DFT results

EAM (force field) run on W3Mo5 (C2/m), +4.5% shear strain between [001] and [010] finished: total energy per atom referenced to zero strain = 14.07 meV atom⁻¹, shear component of the stress tensor = 6.288 GPa
DFT-PBE run on BaSrIn2O5 (Cc), under uniaxial strain of +1.5% in the [100] direction finished: longest In–X distance (X = first-shell neighbor) = 2.393 Å, ⟨ε⊥⟩ = -0.498 %